molybdenum dioxide (No. 225) by TASK → net magnetization 0.67 Bohr magnetons per atom
InSbO3, mercury dopant on an indium site in a sheet, 1 out of 6 by r2SCAN meta-GGA → energy of substitution 5.11 eV
CsHSe (R3m), (11-20) surface, 8.4 Å film by DFT (PBEsol) → ionization potential (IP) 4.36 eV
SrPdZn (No. 62) by HSE06 hybrid DFT → mean atomic volume 22.8 Å^3/atom
Ca2Rh2Sb (C2/c), (100) surface, 4.8 Å film by DFT (PBEsol) → WF 3.32 eV
Pd5Au4Bi (No. 123), (110) face, film thickness 7.1 Å by DFT (PBEsol) (remark: doubtful: the cells may differ in a second way, such as a distortion that only some of them made, so their differences needn't come from the stated change) → WF 5.11 eV
Ba4TiSn3S12 (No. 107) by r2SCAN meta-GGA → E_form -1.37 eV atom⁻¹
LiCa2AgCl6 (No. 146), neutral interstitial silver, cell size N_atoms = 30 by DFT (PBEsol) → greatest distance moved by any host atom 0.375 Å
BaSr2FeO5 (Immm), (010) surface, 8.8 Å film by DFT (PBEsol) → DOS near EF (about ±0.2 eV) 0.190 states/eV per atom, DOS spin polarization near EF -65.52 %, highest spin moment of any atom 3.154 Bohr magnetons
Sc3Pt2Zn9 (C2/m), neutral Pt vacancy, 28-atom cell by BEEF-vdW → DOS near EF (about ±0.4 eV) 0.564 states/eV per atom
CaIrB (C2/m), (100) surface, 3.5 Å film by r2SCAN meta-GGA → average nearest-neighbor distance ⟨dNN⟩ 2.197 Å, separation of the film's two opposite outermost atomic planes 1.970 Å, smallest interatomic separation 1.877 Å
YInN2 (No. 47) by r2SCAN meta-GGA → mean atomic volume 13.7 Å^3/atom
PdPtSi2S6 (No. 8) by r2SCAN+rVV10 → median optical transition energy E_med 5.498 eV
PbSn3Te4 (No. 65) by SG4 → E_form -0.32 eV atom⁻¹
Hf3ZnGa3 (No. 12), (100) face, film thickness 9.5 Å by WC → WF 3.62 eV
Ti2Ru3Ga (No. 123) by r2SCAN meta-GGA (remark: doubtful) → DOS near EF (about ±0.4 eV) 0.395 states/eV per atom